Computed values

[PBEsol] LiMnSeTe [Cm, #8], uniaxial [100] strain of +3%, laterally clamped: mean distance to the nearest neighbour = 2.530 Å, shortest distance from Se to its first shell of neighbours = 2.456 Å, longest distance from Se to its first shell of neighbours = 2.562 Å
[PBE] Ga3AlN4 [Cm, #8], -3% biaxial strain in (010), no Poisson relaxation: mean distance to the nearest neighbour = 1.897 Å, shortest distance from Al to its first shell of neighbours = 1.869 Å, longest distance from Al to its first shell of neighbours = 1.886 Å
[PBE] VReS4, 2D sheet: mean distance to the nearest neighbour = 2.355 Å, height between the outermost atoms = 3.058 Å, lattice constant a = 3.127 Å, lattice constant b = 5.432 Å, mean distance from the V site to its 6 nearest neighbours = 2.353 Å
[PBE+D3(BJ)] Sn2S3Te [P3m1], on the lattice of Mo2S3Te: mean distance to the nearest neighbour = 2.581 Å, mean distance from the Sn site to its 6 nearest neighbours = 2.705 Å
[PBEsol] Ti4Nb3Al9 [P4/mmm, #123], -3% biaxial strain in (001), no Poisson relaxation: mean distance to the nearest neighbour = 2.715 Å, shortest distance from Ti to its first shell of neighbours = 2.715 Å, longest distance from Ti to its first shell of neighbours = 2.799 Å
[PBE] B2PN, sheet, +1.6% uniaxial strain along a shortest lattice vector, other dimensions held: mean distance to the nearest neighbour = 1.574 Å, height between the outermost atoms = 0.000 Å, shortest distance from N to its first shell of neighbours = 1.460 Å, longest distance from N to its first shell of neighbours = 1.577 Å
[PBEsol] ReZn [Pm-3m, #221], lattice parameters set to MnZn values: mean distance to the nearest neighbour = 2.543 Å, mean distance from the Re site to its 8 nearest neighbours = 2.543 Å
[r2SCAN] GeSi7C8 [Cm, #8], lattice parameters set to SnSi7C8 values: mean distance to the nearest neighbour = 1.913 Å, mean distance from the Ge site to its 4 nearest neighbours = 1.980 Å